Computed values

O6 Rh2 Te1 (space group P4₂/mnm) by r2SCAN+U -> mass density 7.27 g/cm3, energy above the lowest-energy combination of other phases 4 meV per atom
Ni6 Sc12 Si1 (space group Im3̄) by r²SCAN -> mass density 4.29 g/cm3, energy above the lowest-energy combination of other phases 35 meV per atom, cohesive energy E_c 4.65 eV atom⁻¹, DOS at the Fermi level 1.17 per eV per atom